Simulation summary

Sr8Ag (I4/mmm, No. 139) | r²SCAN | volume 49 Å³ per atom
rhodium(III) fluoride (Fd-3m, No. 227), Br_F, substituted fraction x = 1/24 | HSE (remark: doubtful: two programs disagree under PBEsol) | substitution energy 1.9 eV
Ir8Al (I4/mmm, No. 139), (001) slab, 5.8 Å thick | GGA-PBEsol | work function 5.4 eV
VOF (Pnma), (001) surface, 10.3 Å film | HSE | ionization potential 5.9 eV
TiVO3 (R32, No. 155) | r²SCAN (remark: not the ground state) | lattice constant a 5.043 Å | lattice constant c 13.89 Å
V12CuGe3 (Pmmm, No. 47), neutral Cu_V (site 3 of 5), 32-atom simulation cell, with respect to the elemental phases | PET-MAD-S 1.6 (machine-learned potential) | formation energy 0.8 eV
magnesium diboride, (10-11)-cut slab, t ≈ 11 Å, outermost Mg atoms replaced with Au | r²SCAN | work function 4.6 eV
RbKAuP (Amm2, No. 38), neutral V_Au, 32-atom host supercell | TASK | theoretical widest gap near the Fermi level 1.716 eV | theoretical gap between filled and empty levels 0.000 eV
iron diindium tetrasulfide (I-42m, No. 121), (101) slab, 4.9 Å thick | HSE | net magnetic moment 0.6 μB per atom
MgScIr4Ga2 (P4/mmm) | HISS | density of states within about 0.4 eV of the Fermi level 0.149 states/eV per atom
CuH3NCl (I2_13, No. 199), neutral V_Cl, 48-atom simulation cell, with respect to the elemental phases | HSE (remark: doubtful: it includes the strain energy of another functional's geometry) | formation energy 3.9 eV
Zr3O (R-3c, No. 167), W_Zr, doped with 4.17% tungsten | mBEEF | density of states within about 0.4 eV of the Fermi level 0.595 states/eV per atom
FeB (Cmcm), (100) surface, 4.2 Å film | PET-OMat-S (machine-learned potential) | surface energy 3.2 J/m²
AsNbO4 (Pc, No. 7) | HSE | theoretical widest gap near the Fermi level 3.232 eV | theoretical gap between filled and empty levels 3.232 eV
YIr3 (C2/m, No. 12) | r2SCAN+rVV10 | density of states within about 0.4 eV of the Fermi level 0.830 states/eV per atom
Pb3HfZr2O9 (P3m1, No. 156), Sr_Pb (site 3 of 3), substituted fraction x = 1/9 | HSE | theoretical widest gap near the Fermi level 4.425 eV | theoretical gap between filled and empty levels 4.425 eV